At the HSE06 level, a neutral C vacancy (site 1 of 2) in Hf8C3N3S2 (space group P-3m1) (48-atom cell) shows a density of electronic states g(E) within roughly 0.4 eV on either side of the Fermi level of 0.216 states/eV per atom. At the r2SCAN+SOC level, a Zr atom occupying a La lattice site (next to 4 Ag, 6 La and 4 Zn) in tetragonal La4AgZn3 (space group P4/mmm) (1 in 16) shows a density of electronic states g(E) within roughly 0.4 eV on either side of the Fermi level of 0.902 states/eV per atom. According to LDA, the neutral Sc vacancy (next to 2 C and 1 N) in monoclinic Sc4CNSe2 (space group P2/m) (32-atom cell) has a density of electronic states g(E) within roughly 0.4 eV on either side of the Fermi level of 0.188 states/eV per atom. At the PBEsol level, the neutral vanadium vacancy (next to 4 Pd and 10 V) in tetragonal V7Pd (space group I4/mmm) (32-atom cell) shows a density of electronic states g(E) within roughly 0.4 eV on either side of the Fermi level of 1.127 states/eV per atom. At the r2SCAN level, a Ni atom occupying a Cu lattice site in orthorhombic Cu2FeGeSe4 (space group Fmm2) (1 in 8) shows a density of electronic states g(E) within roughly 0.4 eV on either side of the Fermi level of 0.165 states/eV per atom, a spin polarization near EF of -18.68 %, a total spin magnetic moment of the cell of 1.004 μB and a largest atomic spin magnetic moment of 3.346 μB. According to HSE06, tetragonal V6WMn (space group P4/mmm) has a density of electronic states g(E) within roughly 0.4 eV on either side of the Fermi level of 0.935 states/eV per atom. According to AM05, the neutral Zr vacancy (13-fold site) in rhombohedral Zr4Co7Ge3Si3 (space group R3m) (34-atom cell) (remark: doubtful: the average over energy may be far from the value at the Fermi level itself, and can even change the other way) has a density of electronic states g(E) within roughly 0.4 eV on either side of the Fermi level of 0.559 states/eV per atom. According to PBEsol, Te substituting for Se (3-fold site) in Mo4GaSe8 (space group I-4m2) (1 in 16) (remark: doubtful: the cells may differ in a second way, such as a distortion that only some of them made, so their differences needn't come from the stated change) has a density of electronic states g(E) within roughly 0.4 eV on either side of the Fermi level of 0.455 states/eV per atom, a spin polarization near EF of -8.08 %, a total spin magnetic moment of the cell of 1.609 μB and a largest atomic spin magnetic moment of 0.166 μB. According to WC, tetragonal SrAgAl3Ga3 (space group P4mm) has a density of electronic states g(E) within roughly 0.4 eV on either side of the Fermi level of 0.272 states/eV per atom. At the HSE06 level, cubic V3Fe (space group Pm-3n) shows a density of electronic states g(E) within roughly 0.4 eV on either side of the Fermi level of 0.539 states/eV per atom. At the WC level, a neutral Al-on-Zn antisite defect (site 1 of 2) in rhombohedral BaZn2Al (space group R3m) (32-atom cell) shows a density of electronic states g(E) within roughly 0.4 eV on either side of the Fermi level of 0.616 states/eV per atom. According to rSCAN, tetragonal VNbO4 (space group P-421m) has a density of electronic states g(E) within roughly 0.4 eV on either side of the Fermi level of 0.195 states/eV per atom, a spin polarization near EF of 99.41 % and a largest atomic spin magnetic moment of 1.797 μB.